Computed values

| formula | symmetry | system | theory | remark | result |
|---|---|---|---|---|---|
| VPt | P4/mmm | - | r2SCAN | - | DOS near EF (about ±0.2 eV) 0.622 states/eV per atom; average Fermi velocity 4.915 10⁵ m/s; free-carrier plasma energy averaged over all directions 5.708 eV; ab-plane unscreened plasma frequency 5.830 eV; Drude plasma energy ħω_p along the c axis 5.456 eV; bulk resistivity × MFP, directional mean 8.737 10⁻¹⁶ Ω m² |
| PtGe2 | Fm-3m | - | HSE12s+SOC | - | DOS near EF (about ±0.2 eV) 0.288 states/eV per atom; average Fermi velocity 8.243 10⁵ m/s |
| orthorhombic SnCGeSi5 | Pmm2, no. 25 | +4.5% shear deformation between [001] and [010] | GFN1-xTB (tight binding) | - | DOS near EF (about ±0.2 eV) 0.101 states/eV per atom; E(ε) − E(0) 5.952 meV atom⁻¹; τ 2.076 GPa |
| orthorhombic GaAlNSb | Pmn2_1, no. 31 | - | PBEsol | - | DOS near EF (about ±0.2 eV) 0.291 states/eV per atom |
| hexagonal Ca2Zn2SiGa | P-6m2, no. 187 | - | WC | - | DOS near EF (about ±0.2 eV) 0.442 states/eV per atom |
| Ru2C | Pnnm | - | PBEsol+SOC | - | DOS near EF (about ±0.2 eV) 1.032 states/eV per atom |
| TiCu3 | P4/mmm | - | SG4 | - | DOS near EF (about ±0.2 eV) 0.730 states/eV per atom; average Fermi velocity 4.167 10⁵ m/s |
| hexagonal MgIn2 | P-62m, no. 189 | - | LDA | doubtful | DOS near EF (about ±0.2 eV) 0.456 states/eV per atom |